{"formula": "clean silicon (001) 2×1 surface with one germanium atom just beneath the site", "case": "reaction BH3(g) → BH2* + H* (dissociative adsorption) at the two atoms of one dimer (bare Si and bare Si), surface cell area 2.36 nm²", "xc": "rev-vdW-DF2//r²SCAN+rVV10", "remark": "not checked against measurements", "E_ads of the unreacted molecule (negative = bound) [eV]": -1.94, "product energy referenced to the separated reactants [eV]": -1.92}
{"formula": "α-cristobalite SiO2(101) with single silanols (one OH per surface Si) at 4.9 per nm²", "case": "reaction O-SiMe3* + AlCl3 → O-AlCl2* + SiMe3Cl (inhibitor's displacement; following O-H* + SiMe3(NMe2) → O-SiMe3* + HNMe2; the grafted Si is bonded to one O of the surface), surface cell area 1.63 nm²", "xc": "ωB97M-V//r²SCAN+rVV10 with a CCSD(T) cluster correction", "remark": "not checked against measurements", "E_ads of the unreacted molecule (negative = bound) [eV]": -1.63}
{"formula": "Si(100)-(2×1), with one F on each dimer atom", "case": "etch step (*Si)2(*SiF)CF + HF(g) → (*Si)2CHF + *SiF2 (HF breaking the C-Si dimer bond; C in place of the reacting Si atom), 1.18 nm² cell", "xc": "r²SCAN+rVV10", "remark": "not checked against measurements", "adsorption energy ΔE_ads of the unreacted species (more negative = more strongly bound) [eV]": -0.30, "relative energy of the product (separated reactants = 0) [eV]": -2.48}
{"formula": "hydrogen-covered (000-1) surface of 4H-SiC", "case": "reaction SiH2Cl2(g) + H* → SiH2Cl* + HCl(g) (exchange with a surface group; the two bonds swap partners) at a surface C atom, 0.98 nm² surface cell", "xc": "HSE06-D3(BJ)//r²SCAN+rVV10 with a CCSD(T) cluster correction", "remark": "not checked against measurements", "binding energy of the reactant to the surface (negative if bound) [eV]": -0.37, "E_rxn (non-interacting reactants to non-interacting products) [eV]": 0.30, "net energy change for adsorption plus surface reaction, starting from separated reactants and excluding product desorption [eV]": 0.04, "desorption energy of the gas-phase product [eV]": 0.27}
{"formula": "β-Si3N4(0001) bearing 6.0 NH2 groups and 6.0 NH groups per nm²", "case": "reaction N-SiH2(NEt2)* + H → N-SiH2* + HNEt2 (ligand's removal by a hydrogen atom; following N-H* + SiH2(NEt2)2 → N-SiH2(NEt2)* + HNEt2; the grafted Si is bonded to one NH of the surface), surface cell area 1.50 nm²", "xc": "r²SCAN+rVV10", "remark": "not checked against measurements", "E_ads of the unreacted molecule (negative = bound) [eV]": -0.06, "reaction energy with both reactants and products at infinite separation [eV]": -0.11}